Calculated properties

CsCl-type LuRh by r²SCAN+rVV10 => magnetic moment 0.00 μB per atom